DFT results

## the gas-phase protolysis Ta(NH2)2Br3 + NH3 → Ta(NH2)3Br2 + HBr
ωB97X-D3(BJ) results
length of the reacting Ta–Br bond in the first reactant: 2.48 Å
MBO(Ta–Br) for the reacting bond in the first reactant: 1.03
q(Ta) (Hirshfeld, reactant 1): 0.61 e
reacting H-N bond distance in reactant 2: 1.01 Å
second-reactant Mayer bond order for the H–N bond that undergoes reaction: 1.00

## insertion reaction TaBr₅ + GeH₂ → Ta(GeH₂Br)Br₄ in the gas phase
ωB97X-D3(BJ) results
length of the reacting Ta–Br bond in the first reactant: 2.46 Å
MBO(Ta–Br) for the reacting bond in the first reactant: 1.15
q(Ta) (Hirshfeld, reactant 1): 0.48 e